{"formula": "Ga4Sb3As", "sg": "I-42m", "xc": "r2SCAN+rVV10", "V/N [Å³/atom]": 26.9}
{"formula": "Ta8SbSe", "sg": "Pmm2", "xc": "r²SCAN", "V/N [Å³/atom]": 18.6}
{"formula": "Ba2CdSnO5", "sg": "Ima2", "xc": "r²SCAN", "V/N [Å³/atom]": 16.6}
{"formula": "MgPRb", "sg": "P4/nmm", "xc": "r²SCAN", "V/N [Å³/atom]": 26.8}
{"formula": "Ba3O4", "sg": "I4/mmm", "xc": "r²SCAN", "V/N [Å³/atom]": 19.7}
{"formula": "Sc2SeTe", "sg": "R3m", "xc": "r²SCAN", "V/N [Å³/atom]": 22.7}
{"formula": "B2O6SnZn", "sg": "R-3", "xc": "HSE", "V/N [Å³/atom]": 9.7}
{"formula": "N3Ta2", "sg": "P-3m1", "xc": "r²SCAN", "V/N [Å³/atom]": 12.3}
{"formula": "KGe3P3", "sg": "Pnma", "xc": "r2SCAN+rVV10", "V/N [Å³/atom]": 23.9}
{"formula": "Au2Se7Sr8", "sg": "R-3m", "xc": "r2SCAN+rVV10", "V/N [Å³/atom]": 30.1}
{"formula": "Al12CuLi8Na3O24", "sg": "P1", "xc": "HSE", "V/N [Å³/atom]": 10.7}
{"formula": "KBa15Fe8S32", "sg": "Cm", "xc": "r2SCAN+rVV10", "V/N [Å³/atom]": 25.4}
{"formula": "Ga2N4SnZn", "sg": "Pc", "xc": "r²SCAN", "V/N [Å³/atom]": 12.4}
{"formula": "Mg8Rh4Sr3", "sg": "Fm-3m", "xc": "r²SCAN", "V/N [Å³/atom]": 21.2}
{"formula": "NaDyCu6O8", "sg": "Pm-3", "xc": "r2SCAN+U", "V/N [Å³/atom]": 10.6}
{"formula": "Ca2GeSiN4", "sg": "I-4", "xc": "GGA-PBEsol", "V/N [Å³/atom]": 12.4}
{"formula": "Ti4AlPbC2", "sg": "P63/mmc", "xc": "r²SCAN", "V/N [Å³/atom]": 14.8}
{"formula": "P2S2Sc2TlZr", "sg": "R-3m", "xc": "r²SCAN", "V/N [Å³/atom]": 20.8}
{"formula": "FePt2Ti", "sg": "Pmmn", "xc": "r²SCAN", "V/N [Å³/atom]": 14.6}
{"formula": "Cu2KPS4", "sg": "P3221", "xc": "HSE", "V/N [Å³/atom]": 20.3}
{"formula": "Ba4ClF12ISr3", "sg": "P-6", "xc": "r²SCAN", "V/N [Å³/atom]": 18.9}
{"formula": "Hf5Sb3", "sg": "I4/mcm", "xc": "r²SCAN", "V/N [Å³/atom]": 21.5}
{"formula": "Rh2RuSi4", "sg": "I4122", "xc": "r²SCAN", "V/N [Å³/atom]": 14.5}
{"formula": "Mg6O8Pt", "sg": "Cmcm", "xc": "HSE", "V/N [Å³/atom]": 10.0}